First-principles data

Compound  System  Theory  Remark  Result
hydrogenated amorphous SiCN with 39 atomic percent hydrogen (simulated as Si36N22C28H54)  one Ar atom, closest guest–host pair Ar···H at 2.21 Å, in one cell's bottleneck centred 2.05 Å from the nearest atom of the glass without the guest  PBE0-D3(BJ) on r2SCAN+rVV10 geometries  not checked against measurements; the glass is a bond-switching model  barrier to permeation (highest point of the easiest path through the glass, relative to the free gas) 0.58 eV; barrier to diffusion (highest point of the easiest path through the glass, relative to the lowest site) 0.70 eV
phosphosilicate glass with one P to eight Si (modelled as Si32P4O74)  one HCl molecule, at one cell's bottleneck, in a ring of 9 Si, 1 P and 10 O atoms, centred 2.23 Å from the nearest atom of the undisturbed glass, closest contact H to O 2.14 Å  PBE0-D3(BJ) on r2SCAN+rVV10 geometries  not checked against measurements; the glass is a bond-switching model; for the intact gas, which may also react with the glass  barrier to permeation (highest point of the easiest path through the glass, relative to the free gas) 0.96 eV; barrier to diffusion (highest point of the easiest path through the glass, relative to the lowest site) 1.30 eV
a-Ta2O5  one H2O molecule, at one cell's limiting aperture, a ring window of 6 Ta and 6 O atoms, centered 0.98 Å from the closest atom of the undeformed glass, nearest contact H–O 1.75 Å  rev-vdW-DF2 on r2SCAN+rVV10 geometries  not checked against measurements; a learned potential made the glass; bonds of the glass change; for the intact gas, which may also react with the glass; a lower path may be missing; the top is approximate, as no saddle converged  barrier to permeation (highest point of the easiest path through the glass, relative to the free gas) 0.67 eV; barrier to diffusion (highest point of the easiest path through the glass, relative to the lowest site) 1.42 eV
organosilicate glass (SiCOH) with 25% of its bridges as Si-CH2-Si (Si32C16O48H32 model)  one NO molecule, at the diffusion bottleneck of one model cell, within a ring of 7 silicon, 1 carbon and 6 oxygen atoms, centred 2.06 Å from the nearest atom of the undistorted glass, with a closest contact of 2.13 Å between O and H  r2SCAN+rVV10  not checked against measurements; the glass is a bond-switching model; the search can miss sites where the gas takes an electron or reacts  barrier to permeation (highest point of the easiest path through the glass, relative to the free gas) 0.76 eV; barrier to diffusion (highest point of the easiest path through the glass, relative to the lowest site) 1.12 eV; zero-point correction to the barrier to permeation 0.05 eV
amorphous SiO2 network averaging 1/6 OH group per Si atom (model stoichiometry Si36O75H6)  one Kr atom, closest guest–host pair Kr···H at 2.74 Å, in one cell's bottleneck centred 0.87 Å from the nearest atom of the glass without the guest  rev-vdW-DF2 on r2SCAN+rVV10 geometries  not checked against measurements; the glass is a bond-switching model  barrier to permeation (highest point of the easiest path through the glass, relative to the free gas) 1.00 eV; barrier to diffusion (highest point of the easiest path through the glass, relative to the lowest site) 1.14 eV
Si36F8O68 model of FSG (SiOF) containing 7 atom % F  one HCl molecule, at one cell's limiting aperture, a ring window of 11 Si and 11 O atoms, centered 1.74 Å from the closest atom of the undeformed glass, nearest contact H–O 1.82 Å  r2SCAN+rVV10  not checked against measurements; the glass is a bond-switching model  barrier to permeation (highest point of the easiest path through the glass, relative to the free gas) 1.00 eV; barrier to diffusion (highest point of the easiest path through the glass, relative to the lowest site) 1.41 eV; zero-point correction to the barrier to permeation 0.07 eV
amorphous SiO2  one H2 molecule, at one cell's bottleneck, in a ring of 9 Si and 9 O atoms, centred 2.25 Å from the nearest atom of the undisturbed glass, closest contact H to O 2.18 Å  PBE0-D3(BJ) on r2SCAN+rVV10 geometries  not checked against measurements; a learned potential made the glass  barrier to permeation (highest point of the easiest path through the glass, relative to the free gas) 0.28 eV; barrier to diffusion (highest point of the easiest path through the glass, relative to the lowest site) 0.41 eV
amorphous SiBCN with 8% H (modelled as Si28B24N54C8H10)  one He atom, at one cell's bottleneck, in a ring of 4 Si, 3 B and 7 N atoms, centred 2.01 Å from the nearest atom of the undisturbed glass, closest contact He to N 2.16 Å  rev-vdW-DF2 on r2SCAN+rVV10 geometries  not checked against measurements; the glass is a bond-switching model  barrier to permeation (highest point of the easiest path through the glass, relative to the free gas) 0.89 eV; barrier to diffusion (highest point of the easiest path through the glass, relative to the lowest site) 0.94 eV
H-free amorphous silicon oxycarbide with 9 at.% C (Si42C10O64 model)  one Cl2 molecule  r2SCAN+rVV10  not checked against measurements; the glass is a bond-switching model; for the intact gas, which may also react with the glass; may be too low, as a cell with no path isn't counted; in some cells the top is approximate, as no saddle converged  barrier to permeation (highest point of the easiest path through the glass, relative to the free gas, median over 4 cells) 0.79 eV; barrier to permeation with zero-point energy (highest point of the easiest path through the glass, relative to the free gas, median over 4 cells) 0.83 eV; barrier to diffusion (highest point of the easiest path through the glass, relative to the lowest site, median over 4 cells) 1.42 eV; barrier to diffusion with zero-point energy (highest point of the easiest path through the glass, relative to the lowest site, median over 4 cells) 1.44 eV
borophosphosilicate glass with three B and two P to 14 Si (modelled as Si28B6P4O75)  one Kr atom, at one cell's bottleneck, in a ring of 7 Si, 1 B, 3 P and 11 O atoms, centred 2.3 Å from the nearest atom of the undisturbed glass, closest contact Kr to O 2.76 Å  r2SCAN on r2SCAN+rVV10 geometries  not checked against measurements; the glass is a bond-switching model  barrier to permeation (highest point of the easiest path through the glass, relative to the free gas) 1.33 eV; barrier to diffusion (highest point of the easiest path through the glass, relative to the lowest site) 1.31 eV
a-Al2O3  one N2 molecule, in a ring of 5 Al and 5 O atoms at the bottleneck of a single cell, with a closest contact of 2.18 Å (N–Al), centered 0.79 Å from the nearest atom in the unperturbed amorphous structure  rev-vdW-DF2 on r2SCAN+rVV10 geometries  not checked against measurements; a learned potential made the glass; bonds of the glass change; for the intact gas, which may also react with the glass; a lower path may be missing  barrier to permeation (highest point of the easiest path through the glass, relative to the free gas) 5.48 eV; barrier to diffusion (highest point of the easiest path through the glass, relative to the lowest site) 4.49 eV
a-Al2SiO5  one N2 molecule, bottleneck of one cell, ring = 4 Al + 2 Si + 6 O, d(bottleneck center–nearest atom) = 1.95 Å in the unperturbed host, guest–host d_min = 2.46 Å for N···O  r2SCAN on r2SCAN+rVV10 geometries  not checked against measurements; a learned potential made the glass; bonds of the glass change  barrier to permeation (highest point of the easiest path through the glass, relative to the free gas) 2.51 eV; barrier to diffusion (highest point of the easiest path through the glass, relative to the lowest site) 2.11 eV
porous methylated silica glass (SiCOH) containing two CH3 groups per three Si (modeled by Si27C18O45H54)  one Kr atom, closest guest–host pair Kr···H at 2.87 Å, in one cell's bottleneck centred 2.64 Å from the nearest atom of the glass without the guest  r2SCAN on r2SCAN+rVV10 geometries  not checked against measurements; the glass is a bond-switching model; a lower path may be missing; the top is approximate, as no saddle converged  barrier to permeation (highest point of the easiest path through the glass, relative to the free gas) 0.00 eV; barrier to diffusion (highest point of the easiest path through the glass, relative to the lowest site) 0.07 eV
hydrogenated amorphous silicon carbide (SiC:H) with 42% H (modelled as Si40C44H60)  one NO molecule, at one cell's bottleneck, centred 1.54 Å from the nearest atom of the undisturbed glass, closest contact O to H 1.98 Å  PBE0-D3(BJ) on r2SCAN+rVV10 geometries  not checked against measurements; the glass is a bond-switching model; the search can miss sites where the gas takes an electron or reacts; for the intact gas, which may also react with the glass  barrier to permeation (highest point of the easiest path through the glass, relative to the free gas) 1.63 eV; barrier to diffusion (highest point of the easiest path through the glass, relative to the lowest site) 1.51 eV
OSG (SiCOH) with one methyl group per three Si atoms (modeled as Si30C10O55H30)  one He atom, at the diffusion-path bottleneck for a single cell, surrounding ring of 11 Si and 11 O, nearest atom of the undisturbed glass 1.78 Å from the centre, closest gas–glass pair He–H at 2.09 Å  PBE0-D3(BJ) on r2SCAN+rVV10 geometries  not checked against measurements; the glass is a bond-switching model  barrier to permeation (highest point of the easiest path through the glass, relative to the free gas) 0.20 eV; barrier to diffusion (highest point of the easiest path through the glass, relative to the lowest site) 0.24 eV
amorphous SiOCN with 11% H (modelled as Si40O40N18C10H14)  one HCl molecule, at one cell's bottleneck, in a ring of 9 Si, 2 C, 4 N and 3 O atoms, centred 1.8 Å from the nearest atom of the undisturbed glass, closest contact H to H 1.91 Å  PBE0-D3(BJ) on r2SCAN+rVV10 geometries  not checked against measurements; the glass is a bond-switching model; for the intact gas, which may also react with the glass  barrier to permeation (highest point of the easiest path through the glass, relative to the free gas) 0.96 eV; barrier to diffusion (highest point of the easiest path through the glass, relative to the lowest site) 1.53 eV
hydrogenated amorphous silicon nitride (SiN:H) with 20% H (modelled as Si44N62H26)  one Ne atom, at one cell's bottleneck, in a ring of 9 Si and 9 N atoms, centred 1.67 Å from the nearest atom of the undisturbed glass, closest contact Ne to H 2.04 Å  PBE0-D3(BJ) on r2SCAN+rVV10 geometries  not checked against measurements; the glass is a bond-switching model  barrier to permeation (highest point of the easiest path through the glass, relative to the free gas) 0.54 eV; barrier to diffusion (highest point of the easiest path through the glass, relative to the lowest site) 0.64 eV
a-C:H with a hydrogen content of 36 at.% (simulation cell C96H54)  one CH4 molecule  rev-vdW-DF2 on r2SCAN+rVV10 geometries  not checked against measurements; the glass is a bond-switching model; in some cells a lower path may be missing  barrier to permeation (highest point of the easiest path through the glass, relative to the free gas, median over 5 cells) 2.46 eV; barrier to diffusion (highest point of the easiest path through the glass, relative to the lowest site, median over 5 cells) 2.63 eV
a-TiO2  one He atom, at one cell's limiting aperture, a ring window of 5 Ti and 5 O atoms, centered 1.63 Å from the closest atom of the undeformed glass, nearest contact He–O 2.17 Å  rev-vdW-DF2 on r2SCAN+rVV10 geometries  not checked against measurements; a learned potential made the glass; bonds of the glass change  barrier to permeation (highest point of the easiest path through the glass, relative to the free gas) 1.02 eV; barrier to diffusion (highest point of the easiest path through the glass, relative to the lowest site) 0.98 eV
sp²-bonded a-BN  one Ar atom  r2SCAN on r2SCAN+rVV10 geometries  not checked against measurements; the glass is a bond-switching model; in some cells counted from a lower form of the glass, or one of the path's saddles is unconfirmed, so the barrier may be too low  barrier to permeation (highest point of the easiest path through the glass, relative to the free gas, median over 5 cells) 3.70 eV; barrier to diffusion (highest point of the easiest path through the glass, relative to the lowest site, median over 5 cells) 3.71 eV
organosilicate glass (SiCOH) with CH3/Si = 1 (Si22C22O33H66 model)  one HCl molecule, bottleneck of one cell, d(center–nearest atom) = 1.66 Å in the unperturbed host, guest–host d_min = 1.85 Å for H···H  r2SCAN on r2SCAN+rVV10 geometries  not checked against measurements; the glass is a bond-switching model; a lower path may be missing  barrier to permeation (highest point of the easiest path through the glass, relative to the free gas) 0.30 eV; barrier to diffusion (highest point of the easiest path through the glass, relative to the lowest site) 0.55 eV
amorphous Si4O5N2  one HCl molecule, at one cell's bottleneck, in a ring of 7 Si, 1 N and 6 O atoms, centred 2.02 Å from the nearest atom of the undisturbed glass, closest contact H to O 2.05 Å  PBE0-D3(BJ) on r2SCAN+rVV10 geometries  not checked against measurements; a learned potential made the glass; for the intact gas, which may also react with the glass  barrier to permeation (highest point of the easiest path through the glass, relative to the free gas) 2.79 eV; barrier to diffusion (highest point of the easiest path through the glass, relative to the lowest site) 3.27 eV
a-Si3N4  one H2 molecule, at one cell's limiting aperture, a ring window of 4 Si and 4 N atoms, centered 1.65 Å from the closest atom of the undeformed glass, nearest contact H–N 1.89 Å  r2SCAN+rVV10  not checked against measurements; a learned potential made the glass; for the intact gas, which may also react with the glass  barrier to permeation (highest point of the easiest path through the glass, relative to the free gas) 3.26 eV; barrier to diffusion (highest point of the easiest path through the glass, relative to the lowest site) 2.92 eV; zero-point correction to the barrier to permeation 0.26 eV
amorphous HfSiO4  one Kr atom, at one cell's bottleneck, in a ring of 4 Hf, 2 Si and 6 O atoms, centred 2.04 Å from the nearest atom of the undisturbed glass, closest contact Kr to O 2.67 Å  r2SCAN on r2SCAN+rVV10 geometries  not checked against measurements; a learned potential made the glass; the top is approximate, as no saddle converged  barrier to permeation (highest point of the easiest path through the glass, relative to the free gas) 2.36 eV; barrier to diffusion (highest point of the easiest path through the glass, relative to the lowest site) 2.49 eV